{"formula": "ordered ScIn0.5Ga0.5Se3", "sg": "P-6m2, hexagonal", "xc": "MACE-MPA-0 (machine-learned potential)", "remark": "without LO-TO splitting", "highest-frequency Γ mode without LO–TO splitting [cm^-1]": 252}